{"compound": "Sn2Ge5Se7", "space_group": "C2/m", "system": "-2% [001] uniaxial strain", "method": "PBEsol", "longest distance from Ge to its first shell of neighbours [Å]": 2.895, "mean transverse strain [%]": 0.621}
{"compound": "TiVSi2", "space_group": "P2_1/m", "method": "MACE-MPA-0 (machine-learned potential)", "remark": "without LO-TO splitting", "top optical phonon [cm⁻¹]": 437}
{"compound": "NaCl", "system": "-1% [001] uniaxial strain", "method": "PBEsol", "calculated smallest direct gap [eV]": 5.043, "measured": "unstrained NaCl (rocksalt, Fm-3m): band gap = 8.4 eV (80 K, direct, Γ15(3/2)-Γ1 interband threshold, optical absorption)"}
{"compound": "TiN", "system": "-1.5% [001] uniaxial strain", "method": "r2SCAN", "remark": "without LO-TO splitting", "top optical phonon [cm⁻¹]": 566}